Calculated properties

Al3Sc in Pm-3m, L12 structure, under a constant hydrostatic pressure of 8 GPa, in tension along [100], other stresses relaxed, stress and strain counted from the hydrostatic state; r2SCAN (remark: past the first instability in r2SCAN); shortest Al–Al bond length at peak stress among bonds present in the unstrained crystal 2.7 Å; maximum Al-Al distance at maximum stress among pairs that are neighbors at zero strain 3.22 Å; smallest aluminum–scandium separation at maximum stress between atoms that were neighbours at zero strain 2.7 Å; longest Al-Sc distance at maximum stress among pairs that are neighbours in the undeformed lattice 3.22 Å
TiAl in P4/mmm, L10 structure, in uniaxial strain normal to (001), lateral lattice held; r2SCAN (remark: run without spin, though a magnetic state lies lower at the highest stress; past the first instability in r2SCAN); shortest Al–Al bond length at peak stress among bonds present in the unstrained crystal 2.81 Å; maximum Al-Al distance at maximum stress among pairs that are neighbors at zero strain 2.81 Å